Computed values

- FrRb2GeF7 (space group P4/mbm, #127), element: Rb: r2SCAN, harmonic root-mean-square displacement of Rb along one axis at 298 K by r2SCAN 0.146 Å